PET-OMat-S (machine-learned potential) predicts that P incorporated on the Se sublattice in O3 Se1 Sn2 (R3̄m) (1 in every 4 substituted) has a substitution energy of 1.86 eV. PBE+D3(BJ) gives Al substituting for Si in a sheet of Si2CO2 (1 in 8) (remark: doubtful: it includes the strain energy of another functional's geometry) a substitution energy of 1.06 eV. AM05 gives S incorporated on the N sublattice (next to 3 La, 1 N and 3 Ti) in La2 Mo1 N4 Ti1 (P6̄m2) (1 in every 16 substituted) (remark: doubtful: it includes the strain energy of another functional's geometry) a substitution energy of 1.24 eV. SCAN predicts that Ga incorporated on the Ni sublattice in Al3 Ni1 Pt1 (P3m1) (1 in every 6 substituted) (remark: doubtful: it includes the strain energy of another functional's geometry) has a substitution energy of 1.75 eV.